DFT results

* amorphous In-Ga oxide (In:Ga = 2:1), 24 Ga atoms, defect-free, quenched sample 3: r²SCAN (remark: not checked against measurements; a learned potential made the glass) initial-state Ga 1s core-electron binding energy (CEBE) relative to the mean of all Ga atoms, averaged across the 12 with bonds to 4 O 0.11 eV, initial-state Ga 1s core-electron binding energy (CEBE) relative to the mean of all Ga atoms, averaged across the 10 with bonds to 5 O -0.03 eV